Computed values

When the pre-reaction complex of the gas-phase ligand exchange WH3Br2 + AlH3 → WH4Br + AlH2Br (doublet) is calculated with ωB97X-D3(BJ), the total spin population on the atoms of the first reactant is 0.98. We ran ωB97X-D3(BJ) on the transition structure for formation of Rh(C2H5)F5 and Zn(C2H5)F via gas-phase ligand exchange of RhF6 with Zn(C2H5)2 (quartet path, step 1 of 2) and found that its total spin population on the atoms of the first reactant is 1.09.